VTlI4 (I4_1/a), double counting: following, kelvin: 600 | PBEsol+DMFT at 600 K | magnetic ions' share of the states at the poorer edge of that gap: 71 %
Pb4AgO4Cl (P4/n) | PBE | density: 7.19 g/cm³ | energy above competing phases: 16 meV/atom | cohesive energy: 3.81 eV/atom
Bi2MnO3F3 (P21) | r2SCAN+rVV10 | net moment: 0.0 μB/atom
La3SmAl2 (Pmc21) | r2SCAN | states at Fermi level: 0.912 per eV per atom
CoCdLiF6 (C2/c) | r2SCAN+U | net moment: 0.0 μB/atom
Ca4Ni3C5 (C2/m) | r2SCAN | energy of formation: 0.1 eV/atom
NaNi3F12 (P-1) | r2SCAN+U | net moment: 0.1 μB/atom
Sb2Te2S (P-3m1) | r2SCAN+rVV10 | energy of formation: -0.2 eV/atom
Y2CaH4 (R-3m) | r2SCAN | density: 3.36 g/cm³ | energy above competing phases: 112 meV/atom | cohesive energy: 3.38 eV/atom | states at Fermi level: 0.25 per eV per atom
chalcopyrite silver gallium sulfide (I-42d) | HSEsol | net moment: 0.0 μB/atom
AlCuNb (Amm2) | r2SCAN | volume: 15 Å³/atom
MnRe3Th2 (P6_3/mmc) | r2SCAN | largest atomic moment: 3.65 μB | magnetisation: 0.00 T | size of the spin polarisation at Fermi level: 0.0 % | lead of parallel spins over the best other order: -121 meV per magnetic atom
thiocyanogen (C2N2S2) (P2_12_12) | r2SCAN+D4 | energy of formation: 0.6 eV/atom
Ge3SeS5 (Cc) | DD-r2SCANH with spin-orbit coupling | excess of the least direct gap over the band gap by DD-r2SCANH: 0.00 eV
Tl4SiO4 (P-3) | r2SCAN | net moment: 0.0 μB/atom
Pd2MnLiO6 (C2/m) | r2SCAN+U | energy of formation: -1.1 eV/atom